First-principles data

[PBEsol on HSE06 geometries] alpha-Al2O3 (space group R-3c), interstitial C, charge +1, spin 1/2, about C1 symmetry, nucleus: Al with 6 O at 1.82 to 2.11 Å, 2.77 Å from the atom with the most spin (remark: this charge is never the stable one): ²⁷Al C_Q = 5.01 MHz, Voronoi atomic spin population ρ = 0.009 electrons
[PBEsol on HSE06 geometries] AlN, vacancy on the nitrogen sublattice paired with carbon substituting for nitrogen (V_N–C_N), charge +3, spin 1/2, about Cs symmetry, nucleus: Al with 3 N at 1.88 to 1.89 Å and 1 C at 1.93 Å, 1.93 Å from the atom with the most spin: ²⁷Al C_Q = -3.89 MHz, Voronoi atomic spin population ρ = 0.005 electrons